monoclinic Ru2SeS3 (P21, #4), gallium dopant on a ruthenium site | a hydrogen-like model (on r2SCAN's band mass) (remark: a hydrogen-like estimate) | defect's donor level, below the conduction-band bottom 0.01 eV | defect's deepest level, from the nearer band edge 0.01 eV
ZnMn3O7·3H2O (R-3), (0001) surface | r2SCAN+U+rVV10 | semilocal electron affinity 3.74 eV | semilocal ionisation energy 6.05 eV